First-principles data

BaSrHg2O4 in R3m
functional: HSEsol
E_f: -1.70 eV/atom

Rb2AgIrBr6 in Fm-3m
functional: HSE06 under pressure (with r2SCAN+rVV10's cells and pressures)
HSE06 hydrostatic gap deformation potential ∂Eg/∂ln V: -0.08 eV
change in the lowest direct HSE06 energy gap per unit volumetric strain: -0.08 eV

YTaVB6 in P6mm
functional: PBE
E_f: -0.71 eV/atom

ReGaSi in P3212
functional: r2SCAN
crystal density: 11.58 g/cm^3
decomposition energy ΔEd (compound minus competing phases): 67 meV per atom
E_coh per atom: 5.23 eV/atom